First-principles data

Q: What does GGA-PBE give for rhombohedral Ga4BAs2Sb3 [R3m]?
A: The formation energy is 0.0 eV per atom.